Calculated properties

When HgZnNCl in P3m1 (on the lattice of CdZnNCl) is calculated with PET-OMat-S+D3(BJ) (machine-learned potential), the wavenumber of the lowest-lying optical phonon at the Brillouin zone centre (negative if imaginary) is 24.48 1/cm.
When GaZrTaO6 in #102 (at 7.5 GPa) is calculated with DFT (PBE), the V/N is 11.4 Å³/atom.
When ZrCo6Ge6 in #191 (+1.6% biaxial strain in the (11-20) plane) is calculated with DFT-LDA, the electronic density of states near the Fermi level (within about 0.4 eV) is 0.761 states/eV per atom, the total energy per atom referenced to zero strain is 8.524 meV atom⁻¹ and the mean in-plane stress σ∥ (positive = tensile) is 6.639 GPa.
When FePtNi in #156 (-1.5% biaxial strain in the (0001) plane) is calculated with EAM (force field), the total energy per atom referenced to zero strain is 5.917 meV atom⁻¹ and the mean in-plane stress σ∥ (positive = tensile) is -5.372 GPa.
When NiSi in #65 is calculated with DFT-LDA, the electronic density of states near the Fermi level (within about 0.4 eV) is 0.344 states/eV per atom.
We ran PBE+D3(BJ) on Bi2Sb2Se3Te3 in #6 (+3% shear strain between [100] and [010]) and found that its total energy per atom referenced to zero strain is 2.498 meV atom⁻¹ and its shearing stress (τ) is 0.896 GPa.
We ran PBE+SOC on BaCu in #194 and found that its V/N is 36.1 Å³/atom.
When Sn7SiC8 in #156 (on the lattice of Ge7SiC8) is calculated with rSCAN, the electronic density of states near the Fermi level (within about 0.4 eV) is 0.166 states/eV per atom.